Calculated properties

We ran HSE06 on Al on Ga's site next to interstitial F in InGaZnO4 [P2/m] (Ga and Zn ordered in rows, charge +2, spin 3/2, about C1 symmetry, nucleus: In with 6 O at 2.13 to 2.27 Å, 3.31 Å from the atom with the most spin) and found that its Voronoi spin population of the atom is -0.002 electrons, its atomic s spin population ρs (PAW sphere) is -0.001 electrons and its p contribution to the site's PAW-sphere spin magnetisation is -0.001 electrons.